{"compound": "hexagonal MnCdSe2", "space_group": "P-6m2", "system": "m/n superlattice, m = 2, n = 2", "method": "TASK", "remark": "not the ground state", "magnetic moment [μ_B/atom]": 1.25}